Computed values

Sr₂OBrI [C2/m, no. 12] was studied in r2SCAN+D4, where its formation energy per atom equals -2.66 eV/atom.
Within GGA-PBEsol, ordered CuIn$_{0.5}$Ga$_{0.5}$Se$_{0.5}$S$_{1.5}$ [Cm] is found to have a formation energy per atom of -0.53 eV/atom.
Within r2SCAN-L, HfRhNiSn [F$\bar{4}$3m] is found to have a formation energy per atom of -0.57 eV/atom.
MgTiSiO$_5$ [Cc] was studied in optB88-vdW (remark: doubtful: it includes the strain energy of another functional's geometry), where its formation energy per atom equals -3.14 eV/atom.
Within r2SCAN-L, ordered Ba$_{0.5}$Ca$_{0.5}$S [R$\bar{3}$m] is found to have a formation energy per atom of -2.33 eV/atom.
Within GGA-PBEsol, Cd$_5$ZnS$_4$Se$_2$ [Pmm2] is found to have a formation energy per atom of -0.63 eV/atom.
Within TM, Mn2Fe [C2/c] (remark: doubtful: it includes the strain energy of another functional's geometry) is found to have a formation energy per atom of 0.08 eV/atom.
LiSr$_2$CuO$_4$ [P4/mmm] was studied in optB88-vdW, where its formation energy per atom equals -2.33 eV/atom.
IrPd$_3$ [Pm$\bar{3}$m] was studied in vdW-DF-cx, where its formation energy per atom equals 0.14 eV/atom.
Within HSE06 hybrid DFT, SrGa$_2$B$_2$N [I4/mmm] is found to have a formation energy per atom of -0.32 eV/atom.
Within r2SCAN+SOC, RbLiPtF$_6$ [P312] is found to have a formation energy per atom of -2.36 eV/atom.
HfGeO4 [C2/m] was studied in r2SCAN meta-GGA, where its formation energy per atom equals -2.70 eV/atom.
ordered Cd$_{0.25}$Hg$_{0.25}$Zn$_{0.5}$Te [R3m] was studied in SevenNet-0 (machine-learned potential), where its formation energy per atom equals -0.40 eV/atom.
Within AM05, Y$_4$Au$_3$Zn [P4/mmm] is found to have a formation energy per atom of -0.72 eV/atom.
Within r2SCAN+rVV10, W$_3$Se$_4$Te$_2$ [P$\bar{3}$m1] is found to have a formation energy per atom of -0.17 eV/atom.
Within AM05, YLuTa$_2$O$_8$ [C2] (remark: doubtful: it includes the strain energy of another functional's geometry) is found to have a formation energy per atom of -3.32 eV/atom.